1T-HfS$_{2}$ (space group #164), orbitals: Hf S by r2SCAN+D3 -> Hf d character at the conduction band minimum of the free-standing monolayer 73 %, S s-projected share of the lowest unoccupied states of the isolated monolayer 3 %, S p-projected share of the lowest unoccupied states of the isolated monolayer 19 %